At the rev-vdW-DF2 level, the band of the umbrella of GeH3 bonded to Ge (one mode per cell) at the reacting site after the step GeH4(g) + Cl* → GeH3* + HCl(g) (at a surface Ge atom next to Si) on Si(001)-(2×1) surface covered with adsorbed chlorine (2.4 nm² cell) (remark: the product may have lower forms) shows a harmonic wavenumber of 717 cm-1.
At the PBEsol level, the band of the bend of OH bonded to Si (mixed with the Si-O stretch of OH bonded to Si; the 3rd highest in wavenumber of 4 such; 2 modes per cell) on OH-terminated amorphous SiO2 (4.1 OH nm⁻²) (1.5 nm² cell) (remark: such values missed their lab check in r2SCAN+rVV10; one small patch, and a learned potential made the glass) shows a harmonic wavenumber (intensity-weighted mean) of 983 cm-1.